First-principles data

compound; symmetry; system; method; number of unpaired electrons (q = 0); number of unpaired electrons (q = -1)
orthorhombic ordered Hf₀.₅Zr₀.₅O₂; Cmmm, orthorhombic; La_Zr; r²SCAN; 1; 0.0